Simulation summary

With PBEsol, we obtain for NaMg2AlSeS3 [Cm] a compression modulus of 43 GPa. Calculations on Ag3Sb [No. 194] with MACE-MPA-0 (machine-learned potential) yield a compression modulus of 73 GPa. With EAM (force field), we obtain for Ag3Cu2 [No. 123] a compression modulus of 124 GPa. With MACE-MPA-0 (machine-learned potential), we obtain for Ti2W2C3 [No. 12] a compression modulus of 255 GPa. Calculations on Ga3AlSb2As2 [Amm2] with MACE-MPA-0 (machine-learned potential) yield a compression modulus of 53 GPa. Calculations on Ga6N3P2As [No. 21] with MACE-MPA-0 (machine-learned potential) yield a compression modulus of 70 GPa. With PET-MAD-S 1.6 (machine-learned potential), we obtain for Cu2SnS3 [Cmc21] a compression modulus of 72 GPa. With PET-OMat-S (machine-learned potential), we obtain for Nb2Ru6B [No. 225] a compression modulus of 266 GPa. Calculations on Ti3NiPt3Bi4 [No. 8] with SevenNet-0+D3(BJ) (machine-learned potential) yield a compression modulus of 111 GPa. Calculations on Hf2Sn [I4/mcm] with PET-OMAD-S (machine-learned potential) yield a compression modulus of 116 GPa. With MACE-MPA-0 (machine-learned potential), we obtain for TaCoNiSi3 [No. 160] a compression modulus of 177 GPa. With PET-OMat-S (machine-learned potential), we obtain for ZnAlPS [Cm] a compression modulus of 74 GPa. Calculations on Y5ZrSb6 [No. 12] with PET-MAD-S 1.6 (machine-learned potential) yield a compression modulus of 62 GPa. Calculations on Ca3Hf2SnN6 [C2/m] with SevenNet-0 (machine-learned potential) yield a compression modulus of 136 GPa. With rVV10, we obtain for W4Te5S3 [No. 8] a compression modulus of 44 GPa. With r2SCAN, we obtain for ZrVMoGa4 [No. 119] a compression modulus of 155 GPa. With PET-OMAD-S (machine-learned potential), we obtain for CaScB4 [P6/mmm] a compression modulus of 145 GPa. Calculations on Ca4Zn2N2BiSb [No. 6] with MACE-MPA-0 (machine-learned potential) yield a compression modulus of 50 GPa. Calculations on Rb4CdP2 [No. 166] with PET-OMat-S (machine-learned potential) yield a compression modulus of 14 GPa. With PET-OMat-S (machine-learned potential), we obtain for ZrTiMo2C4 [No. 12] a compression modulus of 272 GPa. Calculations on Hf2Co2Au [No. 127] with PET-OMat-S (machine-learned potential) yield a compression modulus of 159 GPa. With r2SCAN, we obtain for KNaTaNbS6 [No. 1] a compression modulus of 34 GPa. Calculations on rock-salt LaTe [No. 225] with PBEsol yield a compression modulus of 62 GPa. In the lab, it shows a bulk modulus of 60.6 GPa. With MACE-MPA-0 (machine-learned potential), we obtain for Ti2NbNi3Cu3Al3 [No. 44] a compression modulus of 158 GPa.